{"formula": "Li2GeN2", "sg": "I4/mmm, no. 139", "xc": "LDA", "remark": "without LO-TO splitting", "top zone-centre optical mode [cm-1]": 974}
{"formula": "Ga2Si4O11", "sg": "P-1, no. 2", "xc": "sX-LDA", "theoretical bandgap energy [eV]": 5.27}
{"formula": "ordered CdS0.5Se0.25Te0.25", "sg": "Amm2, no. 38", "xc": "PBEsol", "remark": "doubtful: the gap is so narrow that the bands may be inverted", "electron effective mass m* [m₀]": 0.06}
{"formula": "SrCaMgAsBi", "sg": "Cmc2_1, no. 36", "xc": "r2SCAN", "θD from the mean sound velocity [K]": 240.7}
{"formula": "ZrTeS4", "sg": "P2/m, no. 10", "xc": "LDA", "remark": "without LO-TO splitting", "top zone-centre optical mode [cm-1]": 319}
{"formula": "ClI", "sg": "P2_1/c, no. 14", "xc": "r²SCAN+D3(BJ)", "lowest optical-branch frequency at the BZ center (negative for an imaginary mode) [cm-1]": 19.23}
{"formula": "ordered In0.2Ga0.4Al0.4N", "sg": "R3m, no. 160", "xc": "TM", "electron effective mass m* [m₀]": 0.18}
{"formula": "Co2Ni2GaHg3", "sg": "Fmmm, no. 69", "xc": "MACE-MPA-0 (machine-learned potential)", "compression modulus [GPa]": 124}